Formula; Space group; Case; Method; Calculated smallest direct gap [eV]; lab value
Sr2SnZrO6; P4/mmm; -; HSEsol; 5.468; -
InGaAl2P4; #115; -; AM05; 1.660; -
GaAlN2; #31; -1.2% strain applied along the [100] axis; HSE06@PBE; 4.010; -
WMoS4; -; sheet, -1% biaxial strain in its plane; DFT-HSE06; 2.360; -
LiBiI4; Imma; +0.5% biaxial strain in the (001) plane; HSE06@PBE; 2.634; -
wurtzite silicon carbide; -; +1.5% (0001) biaxial strain, out-of-plane dimension fixed; DFT-r2SCAN; 4.290; unstrained SiC (cubic, F-43m): smallest direct gap = 6.0 eV (300 K)
2H-aluminum phosphide; -; -2.4% biaxial strain parallel to (11-20); PBE0@PBE; 3.651; unstrained AlP (zincblende, F-43m): smallest direct gap = 3.63 eV (4 K, optical)
RbLiNb2O6; #146; -; DFT-PBE; 4.000; -
MgCdTe2; R3m; on the lattice of MgZnTe2; BLYP; 1.403; -
kappa-aluminum oxide; -; shear strain of +1.5% between the [001] and [010] directions; DFT-PBE; 4.829; unstrained Al2O3 (sapphire, R-3c): band gap = 9.0 eV (300 K)
In2SeS; #187; -1% biaxial strain parallel to (0001); r²SCAN+D3(BJ); 1.191; -
InGaAl2O6; #146; -3.6% biaxial strain parallel to (10-10); GW (G0W0@PBE); 5.587; -
NaS (sodium disulfide); #194; pressure: 6 GPa; DFT (LDA); 1.204; -
tetragonal potassium hexabromostannate; -; -; DFT-r2SCAN; 2.019; -
HfSiO4 (hafnium silicate); #115; at the lattice parameters of HfTiO4; DFT-PBE; 1.207; -
rutile germania; #136; shear strain of +6.75% between the [100] and [001] directions; PBE0@PBE; 4.146; unstrained GeO2 (rutile, P42/mnm): optical gap = 5.35 eV (direct-allowed transition)